V2CrSi in Ama2 / DFT-r2SCAN / shortest V–Cr bond length 2.30 Å / minimum V–V interatomic distance 2.30 Å / shortest Cr–Si bond length 2.57 Å
monoclinic Rb₃Ce₂PuTe₆ in C2/m / r2SCAN+rVV10 / shortest Pu–Te bond length 3.17 Å / shortest Ce–Te bond length 3.21 Å / shortest Rb–Te bond length 3.63 Å